gaseous RuH(CO), name: carbonylhydridoruthenium by PBE0-D3(BJ)//ωB97X-D3(BJ) (remark: not checked against measurements) => IE_v 8.14 eV, adiabatic IP 8.02 eV, EA_vert 0.78 eV
reaction 9 Mo(s) + SiH(CH3)3(g) → Mo3Si(s) + 3 Mo2C(s) + 5 H2(g) by rev-vdW-DF2 (remark: not checked against measurements) => reaction energy (electronic) -0.71 eV, free energy of reaction, ΔG_r, at 200 °C and a partial pressure of 1 bar for each gas -3.59 eV, free energy of reaction, ΔG_r, at 300 °C and a partial pressure of 1 bar for each gas -4.00 eV, free energy of reaction, ΔG_r, at 400 °C and a partial pressure of 1 bar for each gas -4.42 eV
CH3CCHC(CH2)O adsorbate on the Ni/Si-terminated NiSi(111) facet by rev-vdW-DF2 => net adsorbate charge (Bader partitioning of the electron density) -2.10 e, work function shift on adsorption at 1 adsorbate per 1.16 nm² -0.48 eV, maximum harmonic vibrational wavenumber of the adsorbate 3059 1/cm
otherwise H-covered Si(110), reaction Ge2H5* → GeH* + GeH4(g) (elimination from an adsorbed fragment; the group's GeH3 leaves with one of its own H atoms) at two bonded surface atoms (Ge-Ge2H5 and Ge-H), 1.25 nm² cell by rev-vdW-DF2//r2SCAN+rVV10 (remark: not checked against measurements) => reaction energy ΔE_r to the isolated products 1.32 eV
aqueous conversion of [Sn(NH3)(H2O)5]²⁺ (distorted pentagonal pyramidal, singlet) to [Sn(NH3)(H2O)3]²⁺ (seesaw, singlet), balanced with H2O(l) by ωB97M-V/SMD//B3LYP-D4 with no outer waters (remark: not checked against measurements) => ΔG° at 25 °C -6.6 kJ mol⁻¹
reaction Ni(EtCp)2(g) + 4 SiH3Cl(g) → NiSi2(s) + 2 cyclo[C(CCH2)CHCHCHCH](g) + 2 SiCl2(g) + 9 H2(g) by rev-vdW-DF2 (remark: this method missed its lab check, putting depositions too far uphill) => reaction energy (electronic) 6.43 eV, free energy of reaction, ΔG_r, at 200 °C and a partial pressure of 1 bar for each gas 0.56 eV, free energy of reaction, ΔG_r, at 300 °C and a partial pressure of 1 bar for each gas -0.44 eV, free energy of reaction, ΔG_r, at 400 °C and a partial pressure of 1 bar for each gas -1.46 eV
aqueous [Ni(C2H5O7P2)(H2O)4]⁻, octahedral, triplet, ligand bound by 2 phosphoryl O, protonated at alcohol O and phosphoryl O; ligand, in any protonation state: 1-hydroxyethane-1,1-diphosphonate by ωB97M-V/SMD//B3LYP-D4 with no outer waters => lowest Wiberg bond order from Ni to the ligand's phosphoryl O 0.18, highest Wiberg bond order from Ni to the ligand's phosphoryl O 0.21, smallest Wiberg bond order among the Ni–OH2 bonds 0.14, max. WBI(Ni–OH2) 0.17
4H-carborundum (space group P63mc), vacancy–Ti complex (V_{C}–Ti_{Si}), hk pair with h on the C sublattice and k on the Si sublattice, net magnetic moment 1 μB when the charge is -1 and 0 μB when it is -2 by HISS (remark: this method missed its lab check) => ε(-/2-) − E_v 2.71 eV, E_c − ε(-/2-) 0.97 eV
polar o-phase (Pca21) HfO2 (110) film with 8 layers of metal ions and vacuum on both sides, P ∥ c, 1 HCl(ads) per face, 36 Å² cell by r2SCAN+rVV10 (remark: not checked against measurements) => E_surf (mean of both faces, relative to the crystal and free HCl at 0 K) 0.80 J m-2, energy with respect to the bulk monoclinic (P21/c) phase and isolated HCl at 0 K 272.3 meV per cation, bulk energy difference ΔE, parent phase minus monoclinic (P21/c) phase 44.8 meV per cation, adsorption energy per HCl relative to the bare film (negative if favorable) -2.902 eV
SiFI2(a) → SiI2(a) + F(a) on the Si-terminated (112) face of the tetragonal polymorph of WSi2 by RPBE//rev-vdW-DF2 (remark: the surface itself rearranges) => barrier height from the adsorbed reactant to the transition state 0.82 eV
gaseous InMe3(PMe3) by PBE0-D3(BJ) => In-C bond length (central atom to ligand) 2.184 angstrom, In-P bond length (central atom to ligand) 2.715 angstrom, IAO atomic charge at the In centre 0.76 e, QTAIM charge on the central In 1.20 e
Ti-doped polar orthorhombic ZrO2 (Pca2₁) with Ti on 18.8% of cation sites, stress-free, Zr26Ti6O64 SQS supercell, one configuration by r2SCAN+rVV10 => mean Born charge of titanium 5.34 e, mean Born charge of zirconium 5.44 e, mean Born charge of oxygen -2.71 e
rhenium (space group P63/mmc) by rev-vdW-DF2 => cohesive energy per atom 8.08 eV atom⁻¹ [experiment: Re (hexagonal, P63/mmc): cohesive energy = 8.03 eV per atom]
β-Si3N4 (space group P63/m), Mg on Si's site next to O on N's site, charge 0, spin 1/2, on the N site with 3 Si at a mean 1.74 Å, about C1 symmetry, nucleus: Si with 4 N at 1.72 to 1.74 Å, 1.74 Å from the atom with the most spin, the higher in isotropic coupling's size of 2 such by PBEsol on HSE06 geometries => net unpaired spin inside the atomic Voronoi polyhedron 0.003 electrons
a-InGaZnO (In:Ga:Zn = 3:1:1), O atom (bonded to 2 In and 1 Ga; 2.14 Å from the defect) at interstitial H (charge -1; as a hydroxyl; nearest metals Ga at 2.3 Å, In at 2.5 Å, In at 2.5 Å, In at 2.8 Å and Ga at 2.9 Å) by HSE06 on r2SCAN geometries (remark: such values missed their lab check; a learned potential made the glass; it may ionize in a larger cell; metals trap two of the electrons, and in HSE06 such forms are almost never as stable as charge +1; includes a lasting rearrangement of the glass) => nuclear quadrupole coupling constant C_Q of ¹⁷O 5.22 MHz
NiCl2(10-14) surface, reaction Ni* + 2 Cl* + 2 Hacac(g) → Ni vacancy + Ni(acac)2(g) + 2 HCl(g) at a top Ni atom (originally bonded to 5 Cl), in-plane supercell area: 1.44 nm2 by ωB97M-V//r2SCAN+rVV10 (remark: r2SCAN+rVV10 missed its lab check on which materials etch; another spin state is close in energy) => energy change of the overall reaction per etched atom 2.96 eV
methyl-functionalized amorphous SiO2 (model of SiOCH) with 2.8 Si-CH3/nm² and 1.4 OH/nm², Mo(CO)6 adsorbed, lateral cell area 1.45 nm², under 10 Pa of gas by transition-state theory on r2SCAN+rVV10 (remark: not checked against measurements; one patch of a glass that a learned potential made; the slab may have a lower form) => log10 of the equilibrium site occupancy (fraction of sites) by the intact molecule at 250 °C, neglecting reactions -8.0
(100) face of MgO with no preadsorbed species, etch step *Mg + *OH + HCl(g) → *Mg-Cl + H2O(g) (HCl turning OH into H2O; once the site has reacted with 1 HCl), lateral cell size: 1.41 nm² by rev-vdW-DF2//r2SCAN+rVV10 (remark: not checked against measurements; the product is barely a minimum) => energy of reaction from infinitely separated reactants to surface-bound products prior to desorption 0.33 eV, desorption energy E_des of the volatile product 0.25 eV
rutile-type TiO2 with 1 Zr substituted for Ti per 8 formula units, (001) thin film at an equibiaxial strain of 0%, C2/m phase, axes of the rutile prototype with a ≤ b by DFT (PBEsol) (remark: the same calculation in r2SCAN+rVV10 missed its lab check; r2SCAN+rVV10 missed a lab check of how strain shifts anatase's soft mode; undoped rutile TiO2 comes out much too soft) => soft TO mode frequency for E ∥ a 31 1/cm, polar soft-mode frequency ω_SM along b 31 1/cm, soft-mode frequency along the c axis 71 1/cm, soft-mode fraction of the ionic dielectric tensor component ε_ion,aa 0.11, fractional soft-mode contribution to ε_ion along b 0.11, proportion of the ionic dielectric response along c arising from the soft phonon 0.64
a-InGaZnO (In:Ga:Zn = 1:1:2), In atom (with a share of the trapped electrons; neighbours O at 2.14, 2.20, 2.31 and 2.34 Å; nearest metal Zn at 2.75 Å; 1.69 Å from the defect) at an O vacancy holding one H (charge -1; as H on metal; the missing O was bonded to 2 In and 2 Zn; nearest metals In at 1.7 Å, Zn at 1.9 Å, Zn at 2.0 Å, Zn at 2.6 Å and Zn at 3.3 Å) by LAK on r2SCAN geometries (remark: such values missed their lab check, which had only other elements; a learned potential made the glass; it may ionize in a larger cell; metals trap two of the electrons, and in HSE06 such forms are almost never as stable as charge +1; includes a lasting rearrangement of the glass; the sign means little, as η is near 1) => ¹¹⁵In C_Q -162 MHz, η_Q 0.90
BaZrO3 crystallized in a perovskite lattice, (110) film at +2% biaxial strain, space group Ibam, pseudocubic axes a ≤ b, single domain at 0 K and fixed strain by DFT (LDA) (remark: not checked against measurements) => smallest principal value of the zero-frequency dielectric tensor 46.9, middle eigenvalue of the static dielectric tensor 62.8, highest principal value of the static permittivity tensor 70.3
Si–Si bond breaking by NH3 attack on Si(SiH3)2(OH)-SiH3 in water (cluster model for Si), 3 extra explicit H2O, [etchant] = 1 M, direct route, no adduct by ωB97M-V/C-PCM//B3LYP-D4 (remark: this method missed its lab check) => complexation free energy at 25 °C (reactant complex minus separated reactants) 21.4 kJ mol⁻¹, G_rel of the first TS (Si-N forming, Si-Si breaking) at 25 °C, referenced to the free reactants 121.4 kJ mol⁻¹, relative free energy of the post-cleavage intermediate carrying a new group on its center (25 °C, sum of isolated reactants set to zero) 110.9 kJ mol⁻¹, relative free energy of the second transition structure (H transfer) at 25 °C, with the sum of the isolated reactants set to zero 113.5 kJ mol⁻¹, ΔG of the product complex vs. separated reactants (25 °C) -32.1 kJ mol⁻¹
NbPd2 (space group Immm) by hybrid DFT (HSE06) (remark: not checked against measurements) => specific Sharvin conductance, (111) plane 0.972 ×10¹⁵ S/m², direction-averaged specific Sharvin conductance 0.855 ×10¹⁵ S/m²
bare Si(100), with buckled dimers (p(2×2)), one impact of a neutral 15 eV Ar atom, incident along the normal, on a line that passes 1.79 Å from Si at the top and 0.84 Å from Si 1.4 Å below the top, slab at 0 K by DFT (r2SCAN) (remark: not checked against measurements; one trajectory, not a mean; too near zero to tell its sign) => ΔE from the pre-impact slab and free projectile to the relaxed slab and everything that left it, at rest 0.01 eV
dirhodium phosphide (space group Fm-3m) by r2SCAN + Boltzmann transport (remark: this method missed its lab check) => intrinsic (phonon-limited) resistivity ρ at 295 K 3.87 μΩ cm, intrinsic (phonon-limited) resistivity ρ at 373 K 5.05 μΩ cm, intrinsic (phonon-limited) resistivity ρ at 673 K 9.46 μΩ cm
the aqueous conversion of [NbO(H3SiO4)(OH)3(H2O)]⁻ (distorted octahedral, singlet, ligand bound by 1 O, protonated at O ×3) to [NbO(H3SiO4)(OH)3]⁻ (trigonal bipyramidal, singlet, ligand bound by 1 O, protonated at O ×3), balanced by liquid water; ligand, in any protonation state: silicate by LC-ωPBE-D3(BJ)/SMD//B3LYP-D4 with no outer waters (remark: not checked against measurements) => ΔG° at 25 °C -10.0 kJ mol⁻¹
RuAl(110) slab with one Cu atom substituted at the Ru site 4.2 Å below its Al/Ru-terminated surface by RPBE on rescaled rev-vdW-DF2 geometries (remark: the same calculation in rev-vdW-DF2 missed its lab check on pure metals) => substitution energy E_sub (Cu on the Ru site, elemental solid reference states) 0.33 eV
gaseous CCl2, name: dichloromethylene by PBE0-D3(BJ)//ωB97X-D3(BJ) (remark: this method's mean absolute error is over its lab check's limit) => adiabatic electron affinity 1.68 eV
surface reaction CH2CHC_ads → CHCHC_ads + H_ads on single-crystal Rh(111) by RPBE//rev-vdW-DF2 => barrier height from the adsorbed reactant to the transition state 0.68 eV
SiH3(NiPr2) on unpassivated C54-TiSi2(001), associative (non-dissociative) adsorption at 0.64 nm⁻² by optB88-vdW (remark: the thin slab distorts; the surface is metastable, as it has a lower form; a bond of the surface opens) => shortest Si(adsorbate)-Ti(surface) bond length 2.63 angstrom
an antiparallel bilayer of PtS2 in AbC AcB stacking, sites lettered from the bottom, anions in capitals, doped by two symmetric gates, carriers at 300 K, atoms held fixed, steps are vacuum above minus below, each extrapolated to the plane midway between the outermost atoms by rev-vdW-DF2 with spin-orbit coupling (remark: the same calculation in r2SCAN+rVV10 missed its lab check) => potential step at an n-type carrier density of 3×10¹³ cm⁻² 74.4 mV
gas-phase ion-pair formation e⁻ + IrCp(NH3) → Ir(NH3)⁺ + Cp⁻ + e⁻ by B2GP-PLYP-D3(BJ)//ωB97X-D3(BJ) (remark: not checked against measurements) => thermodynamic threshold (T = 0 K) 8.74 eV